Q: What does rMS-RPBEl give for In₂AuAg₃MgCa (space group Cm)?
A: The density of states within about 0.4 eV of the Fermi level is 0.310 states/eV per atom.

Q: What does DFT-PBEsol give for Nb₂La₅O₁₂ (space group C2/m) (+2.25% axial strain in the [100] direction)?
A: The density of states within about 0.4 eV of the Fermi level is 0.102 states/eV per atom, the energy relative to the unstrained cell is 3.880 meV/atom and the uniaxial stress, positive in tension is 3.703 GPa.

Q: What does SCAN+rVV10 give for C₁₀H₆As₄O₄ (space group Fmmm)?
A: The density of states within about 0.4 eV of the Fermi level is 0.065 states/eV per atom.

Task: estimate the OFR2 result for Sn₂TiMoSe₈ (space group C2/m).
Answer: density of states within about 0.4 eV of the Fermi level 0.532 states/eV per atom